First-principles data

* clean Si(100) surface with the p(2×2) buckled-dimer reconstruction, one impact of a neutral 75 eV Ar atom, incident along the normal, aimed at a point 0.1 Å from the highest Si atom, on a line that passes 0.10 Å from Si at the top and 1.82 Å from Si 1.4 Å below the top, slab at 0 K: r²SCAN (remark: not checked against measurements; one trajectory, not a mean) lasting energy change (of the relaxed slab and whatever left it, at rest, over the untouched slab and the free projectile) 9.04 eV